DFT results

formula, system, functional, remark, stable charge state q at EF = EV (amorphous In3GaZn2O8) [e], stable charge state at the CBM of amorphous In3GaZn2O8 [e]
copper interstitial near the heterointerface of an amorphous HfO2 film on amorphous In3GaZn2O8, "in a-In3GaZn2O8, 0.5 Å from interface 2, bonded to 4 O + 1 Zn for q = +3 and 2 O + 1 Zn for q = +1", TASK, one site in one model; shallow levels aren't counted; includes a wider rearrangement of the stack, 3, 1